{"compound": "cubic Mg2GeO4 (magnesium orthogermanate)", "space_group": "Fd-3m, no. 227", "system": "ion: Cu, by: interstitial, directions: 1", "method": "r2SCAN (on a learned potential's structures, which DFT didn't relax again where its forces were small, with any size correction from that potential's own relaxations)", "migration barrier for interstitial Cu along the easiest path [eV]": 0.21}